First-principles data

Within r²SCAN+rVV10, a surface Ti atom (bonded to 6 O; 1.4 Å below the adsorbate-free surface's top heavy atom) beside the adsorbed product of the step O-Ti(OEt)3* + H2O → O-Ti(OH)(OEt)2* + EtOH (earlier: Ti(OEt)4 monomer binds at O-H and loses OEt as EtOH) on hydroxylated anatase TiO2(001), with 4.7 terminal OH per nm² (coverage 0.78 per nm²) (remark: the real surface's full reconstruction is left out; the product may have lower forms) is found to have a minimum bond distance r_min(Ti–O) of 1.78 Å and a longest Ti-O bond distance of 2.44 Å.